Calculated properties

Formula & System & Functional & Remark & Result \\
\hline
C2H5* dissociation to C2H4* + H* at the (321) surface of molybdenum & - & rev-vdW-DF2 & - & breaking C-H bond distance at the TS 1.54 angstrom; imaginary frequency of the transition state (magnitude, rigid slab) 842 cm⁻¹; Bader charge on the adsorbate in the transition state (net) -0.59 e; zero-point energy correction to the forward activation energy -0.12 eV \\
CH3CH2C(C)O* dissociation to CH3CHC(C)O* + H* at the (10-15) surface of ruthenium & - & rev-vdW-DF2 & - & breaking C-H bond distance at the TS 1.48 angstrom; imaginary frequency of the transition state (magnitude, rigid slab) 813 cm⁻¹; Bader charge on the adsorbate in the transition state (net) -0.99 e; zero-point energy correction to the forward activation energy -0.15 eV \\
CCH2CH2CCCH2CHC* dissociation to CCH2CH2CCCHCHC* + H* at the (111) surface of iridium & - & rev-vdW-DF2 & - & breaking C-H bond distance at the TS 1.46 angstrom; imaginary frequency of the transition state (magnitude, rigid slab) 974 cm⁻¹; Bader charge on the adsorbate in the transition state (net) -0.74 e; zero-point energy correction to the forward activation energy -0.19 eV \\
loss of one H atom from adsorbed CCHCHCHC to the Al/Rh-terminated RhAl(110) surface, leaving CCHCHCC* and H* & - & rev-vdW-DF2 & - & breaking C-H bond distance at the TS 1.45 angstrom; imaginary frequency of the transition state (magnitude, rigid slab) 723 cm⁻¹; Bader charge on the adsorbate in the transition state (net) -1.56 e; zero-point energy correction to the forward activation energy -0.17 eV \\
reaction RhCp(CO)2* → Rh(cyclo[CCHCHCHCH])(CO)2* + H* on Si-terminated MnP-type RhSi(011) (axes b < a < c) & - & rev-vdW-DF2 & - & breaking C-H bond distance at the TS 1.63 angstrom; imaginary frequency of the transition state (magnitude, rigid slab) 701 cm⁻¹; Bader charge on the adsorbate in the transition state (net) -0.41 e; zero-point energy correction to the forward activation energy -0.14 eV \\
reaction cyclo[C(CH3)CH2CH2CHCH]* → MeCpH* + H* on Al/Sc-terminated Al3Sc(111) & MeCpH: 1-methylcyclopentadiene & rev-vdW-DF2 & - & breaking C-H bond distance at the TS 1.66 angstrom; imaginary frequency of the transition state (magnitude, rigid slab) 700 cm⁻¹; Bader charge on the adsorbate in the transition state (net) -0.77 e; zero-point energy correction to the forward activation energy -0.16 eV \\
reaction NiCp(NO)* → Ni(cyclo[CCHCHCHCH])(NO)* + H* on Ni-terminated δ-Ni2Si(100) (axes b < a < c) & - & rev-vdW-DF2 & - & breaking C-H bond distance at the TS 1.90 angstrom; imaginary frequency of the transition state (magnitude, rigid slab) 503 cm⁻¹; Bader charge on the adsorbate in the transition state (net) -0.88 e; zero-point energy correction to the forward activation energy -0.22 eV \\
CHC* → C2* + H* on the Al-terminated RuAl(100) surface & - & rev-vdW-DF2 & - & breaking C-H bond distance at the TS 1.88 angstrom; imaginary frequency of the transition state (magnitude, rigid slab) 559 cm⁻¹; Bader charge on the adsorbate in the transition state (net) -2.49 e; zero-point energy correction to the forward activation energy -0.12 eV \\
reaction Cu(hfac)(vtms)* → Cu(CF3C(O)CC(CF3)O)(vtms)* + H* on Al-terminated θ-CuAl2(001) precovered with 15.9 Al per nm² & 1.83 nm² cell, hfac: hexafluoroacetylacetonate, vtms: vinyltrimethylsilane, SiC5H12 & rev-vdW-DF2 & the barrier may be far too high, as the path may not begin at the reactant's lowest pose & breaking C-H bond distance at the TS 1.48 angstrom; imaginary frequency of the transition state (magnitude, rigid slab) 1114 cm⁻¹; zero-point energy correction to the forward activation energy -0.21 eV \\
C2H4(ads) → CH2CH(ads) + H(ads) on Rh(111) at a C precoverage of 4.0 nm⁻² & 1.01 nm² surface supercell & rev-vdW-DF2 & - & breaking C-H bond distance at the TS 1.64 angstrom; imaginary frequency of the transition state (magnitude, rigid slab) 737 cm⁻¹; Bader charge on the adsorbate in the transition state (net) -0.10 e; zero-point energy correction to the forward activation energy -0.17 eV \\
reaction Ni(dmap)2* + O* → Ni(CH3N(CH2)CH2CH(CH3)O)(dmap)* + OH* on Ni(111) & dmap: 1-dimethylamino-2-propoxide & rev-vdW-DF2 & - & breaking C-H bond distance at the TS 1.51 angstrom; d(H–O) at the transition state for the incipient bond 1.19 angstrom; imaginary frequency of the transition state (magnitude, rigid slab) 1401 cm⁻¹; Bader charge on the adsorbate in the transition state (net) -1.05 e; zero-point energy correction to the forward activation energy -0.20 eV \\
loss of one H atom from adsorbed CHNH to the Co/Si-terminated CoSi(100) surface, leaving CNH* and H* & - & rev-vdW-DF2 & - & breaking C-H bond distance at the TS 1.54 angstrom; imaginary frequency of the transition state (magnitude, rigid slab) 538 cm⁻¹; Bader charge on the adsorbate in the transition state (net) -0.17 e; zero-point energy correction to the forward activation energy -0.19 eV \\
the reaction CH2CH* → C2H2* + H* on Si-terminated tetragonal MoSi2(112) & - & rev-vdW-DF2 & the surface itself rearranges & breaking C-H bond distance at the TS 1.40 angstrom; imaginary frequency of the transition state (magnitude, rigid slab) 948 cm⁻¹; Bader charge on the adsorbate in the transition state (net) -1.50 e; zero-point energy correction to the forward activation energy -0.18 eV \\
reaction cyclo[CCHCHCHCH]* → cyclo[CCCHCHCH]* + H* on Ni/Si-terminated NiSi(111) precovered with 13.0 Si per nm² & 1.16 nm² surface supercell & rev-vdW-DF2 & - & breaking C-H bond distance at the TS 1.57 angstrom; imaginary frequency of the transition state (magnitude, rigid slab) 1309 cm⁻¹; Bader charge on the adsorbate in the transition state (net) -1.83 e; zero-point energy correction to the forward activation energy -0.19 eV \\
reaction Ru(Cp)* → Ru(cyclo[CCHCHCHCH])* + H* on Ru/Si-terminated CsCl-type RuSi(110) & - & rev-vdW-DF2 & - & breaking C-H bond distance at the TS 1.74 angstrom; imaginary frequency of the transition state (magnitude, rigid slab) 639 cm⁻¹; Bader charge on the adsorbate in the transition state (net) -0.26 e; zero-point energy correction to the forward activation energy -0.16 eV \\
elementary step CH2NCH* → CH2NC* + H* on the N-terminated (10-11) surface of ε-phase TaN & - & rev-vdW-DF2 & the barrier may be too low, as DFT didn't follow the whole path & breaking C-H bond distance at the TS 1.75 angstrom; imaginary frequency of the transition state (magnitude, rigid slab) 554 cm⁻¹; Bader charge on the adsorbate in the transition state (net) -1.53 e; zero-point energy correction to the forward activation energy -0.14 eV \\
the reaction CHCHCHCHCH* + O* → CHCHCHCCH* + OH* on Cu(111) & - & rev-vdW-DF2 & - & breaking C-H bond distance at the TS 1.40 angstrom; d(H–O) at the transition state for the incipient bond 1.22 angstrom; imaginary frequency of the transition state (magnitude, rigid slab) 1409 cm⁻¹; Bader charge on the adsorbate in the transition state (net) -1.56 e; zero-point energy correction to the forward activation energy -0.17 eV \\
loss of one H atom from adsorbed CH3OH to the Al/Co-terminated CoAl(110) surface, leaving CH2OH* and H* & - & rev-vdW-DF2 & - & breaking C-H bond distance at the TS 1.46 angstrom; imaginary frequency of the transition state (magnitude, rigid slab) 885 cm⁻¹; Bader charge on the adsorbate in the transition state (net) -0.34 e; zero-point energy correction to the forward activation energy -0.15 eV \\
the reaction CH* → C* + H* on Si-terminated NbSi2(10-12) & - & rev-vdW-DF2 & - & breaking C-H bond distance at the TS 1.64 angstrom; imaginary frequency of the transition state (magnitude, rigid slab) 1146 cm⁻¹; Bader charge on the adsorbate in the transition state (net) -1.72 e; zero-point energy correction to the forward activation energy -0.15 eV \\
step in which adsorbed CH3C and adsorbed O react to give adsorbed CH2C and adsorbed OH on W(110) & - & rev-vdW-DF2 & - & breaking C-H bond distance at the TS 1.56 angstrom; d(H–O) at the transition state for the incipient bond 1.22 angstrom; imaginary frequency of the transition state (magnitude, rigid slab) 1338 cm⁻¹; Bader charge on the adsorbate in the transition state (net) -1.83 e; zero-point energy correction to the forward activation energy -0.14 eV \\
the reaction CH3CH* → CH2CH* + H* on Al/Ir-terminated IrAl(110) & - & rev-vdW-DF2 & - & breaking C-H bond distance at the TS 1.51 angstrom; imaginary frequency of the transition state (magnitude, rigid slab) 673 cm⁻¹; Bader charge on the adsorbate in the transition state (net) -0.44 e; zero-point energy correction to the forward activation energy -0.12 eV \\
the reaction C2H5* → C2H4* + H* on Si-terminated tetragonal WSi2(112) & - & rev-vdW-DF2 & - & breaking C-H bond distance at the TS 1.66 angstrom; imaginary frequency of the transition state (magnitude, rigid slab) 591 cm⁻¹; Bader charge on the adsorbate in the transition state (net) -0.51 e; zero-point energy correction to the forward activation energy -0.16 eV \\
CH3CH2CHC* dissociation to CH3CHCHC* + H* at the (0001) surface of cobalt & - & rev-vdW-DF2 & - & breaking C-H bond distance at the TS 1.46 angstrom; imaginary frequency of the transition state (magnitude, rigid slab) 676 cm⁻¹; Bader charge on the adsorbate in the transition state (net) -0.60 e; zero-point energy correction to the forward activation energy -0.15 eV \\
dissociation step HCp(ad) → Cp(ad) + H(ad) on the Co/Si termination of CoSi2(110) & - & rev-vdW-DF2 & - & breaking C-H bond distance at the TS 1.70 angstrom; imaginary frequency of the transition state (magnitude, rigid slab) 866 cm⁻¹; Bader charge on the adsorbate in the transition state (net) -2.34 e; zero-point energy correction to the forward activation energy -0.16 eV \\
dissociation of cyclo[CH2CH2CH2CH2CH2CH2CH2CH2]* into cyclo[CH2CH2CH2CH2CH2CH2CH2CH]* and H* on the Si-terminated PtSi(011) surface (axes b < a < c) & - & rev-vdW-DF2 & - & breaking C-H bond distance at the TS 1.50 angstrom; imaginary frequency of the transition state (magnitude, rigid slab) 1196 cm⁻¹; Bader charge on the adsorbate in the transition state (net) -0.25 e; zero-point energy correction to the forward activation energy -0.15 eV \\
CH3CO* -> CH2CO* + H* on IrSi(011) with Si termination, in the b < a < c setting & - & rev-vdW-DF2 & - & breaking C-H bond distance at the TS 1.65 angstrom; imaginary frequency of the transition state (magnitude, rigid slab) 731 cm⁻¹; Bader charge on the adsorbate in the transition state (net) -0.73 e; zero-point energy correction to the forward activation energy -0.17 eV \\